HSE run on ZnTeO4 (space group P2/c), +3.6% biaxial strain in the (010) plane finished: a-axis lattice constant = 4.891 Å, unit-cell edge length b = 5.505 Å, c-axis lattice parameter = 5.218 Å, crystal density = 6.094 g/cm^3, average nearest-neighbor distance ⟨d_NN⟩ = 1.938 Å, shortest O–X distance (X in the first shell) = 1.857 Å
GGA-PBEsol run on LaAgOSe (space group P4/nmm), +1% uniaxial strain along [001] finished: volume = 19 Å^3/atom
r²SCAN run on GaAl3P2Bi2 (space group R3m), -1.5% biaxial strain in the (0001) plane finished: a-axis lattice constant = 4.115 Å, c-axis lattice parameter = 41.45 Å, crystal density = 5.166 g/cm^3, average nearest-neighbor distance ⟨d_NN⟩ = 2.481 Å, shortest Ga–X distance (X in the first shell) = 2.469 Å, maximum first-shell bond length around gallium = 2.730 Å
PBEsol+DMFT run on Sr-Zr-Co compound SrZrCo2 (space group P4/mmm) finished: maximum dynamically screened moment of a d shell in the paramagnetic state = 0.462 μ_B, largest instantaneous d-shell magnetic moment = 1.456 μ_B, quasiparticle mass enhancement 1/Z = 1.892
PBEsol0 run on CsTiO6I (space group P312), -1% biaxial strain in the (0001) plane finished: calculated minimum direct band gap = 4.480 eV
GGA-PBEsol run on Zr-Pd compound ZrPd5 (space group Cmmm) finished: wavenumber of the lowest-lying optical phonon at the Brillouin zone centre (negative if imaginary) = 124.7 1/cm
GGA-PBEsol run on cadmium magnesium telluride (Cd6MgTe7) (space group R3m) finished: harmonic mean of the directional hole effective masses = 0.187 mₑ, G_H = 13.75 GPa, VRH Young's modulus = 37.05 GPa, elastic constant C11 = 62.89 GPa, elastic constant C12 = 31.49 GPa
r²SCAN run on Mg-La-Co-Al compound MgLaCoAl2 (space group P4/mmm) finished: a-axis lattice constant = 4.574 Å, c-axis lattice parameter = 4.761 Å, crystal density = 4.604 g/cm^3, average nearest-neighbor distance ⟨d_NN⟩ = 2.495 Å
GGA-PBEsol run on Na2Li2SrP2 (space group R-3m) finished: wavenumber of the lowest-lying optical phonon at the Brillouin zone centre (negative if imaginary) = 105.3 1/cm
HSE run on Zn3STeSe (space group Cc) (remark: doubtful: it includes the strain energy of another functional's geometry) finished: energy of mixing ΔE_mix (reference states: Zn3SSe2 and Zn3STe2, both in space group Cc) = 8.749 meV per atom
HISS+SOC run on barium zirconium vanadium oxide (BaZrV2O8) (space group P-3m1) (remark: without LO-TO splitting) finished: highest phonon wavenumber at q = 0 (without LO–TO splitting) = 1034 1/cm
GGA-PBEsol run on barium strontium molybdenum oxide (Ba2SrMoO6) (space group Fm-3m) (remark: without LO-TO splitting) finished: highest phonon wavenumber at q = 0 (without LO–TO splitting) = 816 1/cm